With PBEsol+D3, we obtain for the neutral Al$_\text{i}$ defect in Ga$_{5}$AlAs$_{6}$ (P3m1, No. 156) (36-atom host supercell) a calculated largest energy gap near the Fermi level of 0.696 eV and a calculated HOMO-LUMO energy gap ΔE$_{HL}$ of 0.000 eV.

Calculations on scheelite-type CaSeO$_{4}$ with HSE06@PBE yield a calculated largest energy gap near the Fermi level of 5.494 eV and a calculated HOMO-LUMO energy gap ΔE$_{HL}$ of 5.494 eV.

Calculations on ordered In$_{0.5}$Ga$_{0.5}$Se (P3m1, No. 156) with PBE+D3(BJ) yield a calculated largest energy gap near the Fermi level of 0.323 eV and a calculated HOMO-LUMO energy gap ΔE$_{HL}$ of 0.323 eV.

Calculations on Te substituting for Se in MgCdSSe (Pmm2) (1 in 8) with DFT-PBEsol yield a calculated largest energy gap near the Fermi level of 1.448 eV and a calculated HOMO-LUMO energy gap ΔE$_{HL}$ of 1.448 eV.